Simulation summary

formula; space group; functional; result
NaLiNbCl6; P-31c; r2SCAN+rVV10 shifted to the HSE06 gap; "calculated onset above band gap 0.16 eV; onset of direct absorption at 10 per μm 4.21 eV; direct absorption at 589 nm 0.052 per μm; efficiency of an ideal solar cell 0.5 μm thick by direct absorption 12.3 %"
ZnNiGe2O6; C2/c; hybrid DFT (HSE06); sizes of the largest moments within atomic spheres (Ni) 1.73 μB